Pt4CoNiCu8 in P2/m; PBEsol; magnetic moment 0.1 μB per atom
CrCu7 in Fm-3m, No. 225; PBEsol+DMFT; largest local d moment surviving at long times in the paramagnet 4.071 Bohr magnetons; max. instantaneous d moment 4.190 Bohr magnetons
Sn7Si2C3 in Cm; MACE-MPA-0 (machine-learned potential); mean atomic volume 22 Å³ per atom
La2NiSb in Pnma, No. 62; PET-OMat-S (machine-learned potential); mean atomic volume 28 Å³ per atom
Y6ScInN8 in P2/m, No. 10, -0.5% (100) biaxial strain; r2SCAN; energy relative to the unstrained structure 0.882 meV per atom; mean in-plane stress (negative in compression) -1.837 GPa
Sr3Ru2O7 in I4/mmm, No. 139, +1.8% shear deformation between [110] and [001]; r2SCAN; theoretical energy band gap 0.0 eV
La2PtNi3 in R-3m, No. 166; r2SCAN; theoretical density 10.38 g/cm3; ⟨dNN⟩ 2.780 Å; length of lattice vector a 5.249 Å; unit-cell edge length c 13.06 Å; ⟨dNN⟩ (La site, 16-fold coordination) 3.128 Å
Mo3Se3S2Te in Cm, No. 8; r²SCAN+D3(BJ); hole effective mass (harmonic mean over directions) 0.890 m_0